[HSE06 ΔSCF on r²SCAN+rVV10 geometries] hydroxylated MgO(111), with 13.1 bridging OH per nm², S atom (in CH3O3S; bonded to 3 O and C) of the adsorbed product of the step OH* + MeSO3H → O3SMe* + H2O, coverage 1.09 per nm² (remark: its lab check passed, but had no case like this; the product may have lower forms): core-level S 2p3/2 binding energy (from the vacuum level of the adsorbate-free surface, calibrated to one measured line) = 171.84 eV
[r²SCAN] Mg-Si co-doped wurtzite GaN with 8.33% Mg and 8.33% Si on the cation sites, film orientation (0001), -2% biaxial strain, Ga40Mg4Si4N48 simulation cell, one quasi-random structure (remark: not checked against measurements): longitudinal sound speed along c at open circuit = 8.53 km/s
[B2GP-PLYP-D3(BJ)//ωB97X-D3(BJ)] the gas-phase dissociative ionization e⁻ + GaMeF2 → GaF2⁺ + CH3 + 2 e⁻ (remark: not checked against measurements): thermochemical threshold energy at 0 K = 12.51 eV
[r²SCAN+rVV10] ZrO2:Ti (Pca2₁, Ti on 6.25% of cation sites), +1% biaxially strained (001) film, disorder represented by a single Zr30Ti2O64 SQS, concerted polarization flip via Pbcm as the oxygens pass between cations from one side of their plane to the other (remark: not checked against measurements): switching barrier = 129.0 meV per formula unit, energy of the reversed state relative to the start, with the dopants left in place = 0.2 meV per formula unit, spontaneous polarization (half the charge switched along c) = 71.7 μC/cm²
[r²SCAN] C [Fd-3m, no. 227], γ-line for a rigid shift of 1/6[11-2] on the (111) plane, glide-set plane (remark: not checked against measurements): unstable stacking fault energy (relaxed only along the normal) = 5859 mJ/m², fraction of the slip at the energy's maximum (relaxed only along the normal) = 0.5, greatest restoring stress (relaxed only along the normal) = 138.98 GPa, fault energy after the whole slip (relaxed only along the normal) = 296 mJ/m²
[GGA-PBEsol] beryllium-doped tetragonal HfO2 (space group P42/nmc) with Be on 3.12% of its cation sites and compensating vacancies on 1.56% of its O sites, zero external stress, random alloy modelled by one Hf31BeO63 SQS (remark: the same calculation in r2SCAN+rVV10 missed its lab check; the tetragonal cell is distorted, and is tetragonal only on average): energy relative to the polar Pca21 phase = 27.7 meV per formula unit
[GGA-PBEsol] Cu_5/Si(100)-p(2×2), clean, asymmetric dimers, lowest-energy isomer identified, without surface reaction (remark: the same calculation in r2SCAN+rVV10 missed its lab check; an atom lies within the surface; rests on an intact structure that is metastable against reacting with the surface): energy to detach one atom as an isolated adatom = 0.42 eV
[HSE06 (partly with r²SCAN force constants) + T-matrix and Boltzmann transport] hexagonal GaN, nitrogen-site bromine, +2 charge state, 1 × 10²⁰ defects per cm³, excluding scattering by free carriers, isotropic average (remark: the same calculation in r2SCAN missed its lab check on dopants that give free carriers; the defect's scattering is probably a little low): lattice thermal conductivity at 300 K (with only the defect's force-constant change) = 126 W/(m K)
[r²SCAN ΔSCF on r²SCAN+rVV10 geometries] clean a-Al2O3 slab, surface Al atom (bonded to 3 O, and to C of the adsorbate; 0.2 Å below the adsorbate-free surface's top heavy atom) beside reacted AlMe3 (split into C2H6Al (on Al and O) and CH3 (on Al)), adsorbed at a surface density of 0.90 × 10¹⁴ per cm² (remark: its lab check passed, but had no case like this; one small patch, and a learned potential made the glass; its calibration, in a metal, may not carry over; other products may be lower): core-level Al 2p3/2 binding energy (from the vacuum level of the adsorbate-free surface, calibrated to one measured line) = 80.35 eV
[DD-PBE0 on HSE06 geometries] Si2N2O [Cmc21, no. 36], vacancy-carbon pair (V_O–C_N), charge +2, spin 1/2, about C1 symmetry, nucleus: Si with 1 O at 1.62 Å, 2 N at 1.71 to 1.75 Å and 1 C at 1.80 Å, 1.8 Å from the atom with the most spin: net spin on the atom (in its Voronoi cell) = 0.016 electrons
[scalar-relativistic r²SCAN] Li–Li pair (neutral atoms, isolated), lowest electronic state found, classical scattering by the repulsive part of the potential, Li striking Li at rest, by laboratory energy (remark: not checked against measurements): nuclear stopping cross section (at 200 eV) = 60.6 eV Å², nuclear stopping cross section (at 600 eV) = 63.6 eV Å², nuclear stopping cross section (at 2000 eV) = 49.0 eV Å²
[HSE06] 4H-SiC [P63mc], W on Si's site, 4H polytype, quasi-cubic (k) Si site, neutral, 2 unpaired electrons (remark: from a small supercell, whose images affect the defect strongly): on-site force constant of W (softest direction) = 19.1 eV/Å², on-site force constant of W (intermediate direction) = 28.8 eV/Å², on-site force constant of W (stiffest direction) = 28.8 eV/Å²
[r²SCAN on PBEsol geometries] NbSi2 [P6222], randomly placed Nb atoms on Si sites, 12.2 per 100 lattice sites, or 18% of the Si sites: density of states at the Fermi level = 0.43 states/(eV atom)
[HSE06 (partly with r²SCAN force constants) + T-matrix and Boltzmann transport] cubic InAs [F-43m, no. 216], arsenic-site selenium, defect charge +1, concentration 1e20 cm⁻³, carrier-phonon scattering not included (remark: the same calculation in r2SCAN missed its lab check on dopants that give free carriers; the defect's scattering is probably a little low): reduction of the lattice thermal conductivity at 300 K = 14 %, added thermal resistivity at 300 K = 5.8 m K/kW
[LC-ωPBE-D3(BJ)/SMD//B3LYP-D4] wet-etch step in which aqueous HF2⁻ breaks the Ge-O bond of the GeO2 cluster model Ge(OH)F2-OGe(OH)3, microsolvated by 3 extra waters, 1 mol/L etchant, associative route (remark: this method missed its lab check): Gibbs energy barrier at 25 °C (largest rise from the reactants or any minimum reached first, even off the path) = 38.2 kJ/mol, log10 of the Eyring rate per bond in s⁻¹ (25 °C, 1 mol/L of etchant) = 6.1
[HSE06] ordered In0.125Al0.875N [Cm, no. 8], phosphorus interstitial, ordered alloy (remark: a lower state may be missing; this method missed its lab check on levels): emission width at 300 K (electron capture at charge +1) = 0.61 eV
[HSE06 on r²SCAN geometries] amorphous In-Ga-Zn oxide (In:Ga:Zn = 3:1:2), O atom (bonded to 2 In and 1 Ga at 1.86 to 2.11 Å), defect-free, quenched sample 1 (remark: such values missed their lab check; a learned potential made the glass): quadrupole coupling C_Q of ¹⁷O = 5.66 MHz
[ωB97M-V//ωB97X-D3(BJ)] the gas-phase dissociation IrO⁻ → Ir⁻ + O (remark: not checked against measurements; includes a large, rough spin-orbit shift): dissociation energy at 0 K = 5.04 eV
[r²SCAN] amorphous indium-gallium oxide (3:1 In:Ga), O atom (bonded to 3 In and 1 Ga; 2.83 Å from the defect) at interstitial H (charge -1; as H on metal; nearest metals Ga at 1.5 Å, Ga at 3.0 Å, In at 3.0 Å, Ga at 3.1 Å and Ga at 3.2 Å) (remark: such values missed their lab check; a learned potential made the glass; usually not the lowest form at this charge): quadrupole coupling C_Q of ¹⁷O = -1.39 MHz, field-gradient asymmetry η = 0.88
[transition-state theory on optB88-vdW//r²SCAN+rVV10] clean (0001) surface of ruthenium, reaction NiCp2 → C10H9Ni* + H* (by C-H scission; NiCp2 = bis(cyclopentadienyl)nickel), 1.01 nm² supercell, gas pressure 10 Pa (remark: r2SCAN+rVV10 missed its lab check on sticking probabilities; assumes that the H is carried off; crowded by its periodic images; the adsorbed molecule has a nearly broken bond): log10 of the net rate per site in s⁻¹, ignoring competing reactions (150 °C) = 4.3, log10 of the net rate per site in s⁻¹, ignoring competing reactions (250 °C) = 4.2, log10 of the net rate per site in s⁻¹, ignoring competing reactions (350 °C) = 4.2, log10 of the net rate per site in s⁻¹, ignoring competing reactions (450 °C) = 4.2
[r²SCAN + spin-orbit coupling + Boltzmann transport] CaCu5-type YCu5 [P6/mmm] (remark: the same calculation in r2SCAN missed its lab check): electron mean free path at 295 K, as ρλ over the phonon-limited resistivity (along a) = 11.3 nm, electron mean free path at 295 K, as ρλ over the phonon-limited resistivity (along c) = 11.1 nm, current-weighted electron mean free path at 295 K (along a) = 11.8 nm, current-weighted electron mean free path at 295 K (along c) = 11.8 nm
[CCSD(T)//ωB97X-D3(BJ)] capture of a free electron by vapor-phase IrBr(CO) with dissociation to IrBr⁻ + CO (remark: not checked against measurements; a ground state's spin is unsure): thermochemical threshold energy at 0 K = 0.42 eV
[CCSD(T)//ωB97X-D3(BJ)] gaseous RuF2(NH2), name: amidodifluororuthenium (remark: not checked against measurements; a ground state's spin is unsure): adiabatic electron affinity = 2.09 eV
[HSE06 on r²SCAN+rVV10 geometries] Sr substituting for Hf paired with an O vacancy at the 180° domain wall on (010) in polar orthorhombic (Pca2₁) HfO2, tetragonal mode preserved across the wall, polar layers in registry, charge state 0, defect pair at (0, 0, 0) and (0.25, -0.25, 0.25) in the nonpolar parent cell, 3-fold coordinated O site, one pair per 53 Å² of wall, wall motion with O remaining inside its cation tetrahedron (remark: not checked against measurements; the defect partly reverses its neighbours; the defect changes its form as the wall passes; a layer can be half reversed, so the wall's places are only nominal; an upper bound): barrier for the wall to step through the defect (easier direction) = 0.025 eV, barrier for the wall to step through the defect (harder direction) = 1.741 eV, highest overall climb for the wall to pass the defect (easier direction) = 0.890 eV, highest overall climb for the wall to pass the defect (harder direction) = 1.879 eV